1. cubic TiCr2 (space group Fd-3m): BEEF-vdW DOS within ~0.4 eV of EF 0.701 states/eV per atom
2. MgNiP (space group P4/nmm), Ca substituting for Mg, 1 in 16: DFT-r2SCAN DOS within ~0.4 eV of EF 0.540 states/eV per atom